{"formula": "OsAl", "sg": "Pm3̄m, No. 221", "case": "Os randomly substituted for Al, 12% of Al sites or 6.1 defects per 100 total sites, initial magnetic moments parallel, no phonons, isotropic average", "xc": "r2SCAN + Kubo-Greenwood on PBEsol geometries", "remark": "spin-orbit coupling, which is left out, would probably raise it; some moments ended antiparallel, which may not be the lowest order; this functional tends to overestimate metals' moments; relaxed without spin", "residual electrical resistivity of the up-spin subband alone (initial moments taken as spin up) [μΩ-cm]": 100, "single-spin-channel residual resistivity ρ0 (spin antiparallel to the initial magnetisation) [μΩ-cm]": 90}
{"formula": "ScAl", "sg": "Pm-3m", "case": "antisite disorder, long-range order parameter 0.75, where 1 is ordered and 0 random, begun with parallel moments, atoms at rest, averaged over directions", "xc": "LDA + Kubo-Greenwood on PBEsol geometries", "remark": "not checked against measurements; relaxed without spin", "residual electrical resistivity of the up-spin subband alone (initial moments taken as spin up) [μΩ-cm]": 310, "single-spin-channel residual resistivity ρ0 (spin antiparallel to the initial magnetisation) [μΩ-cm]": 310}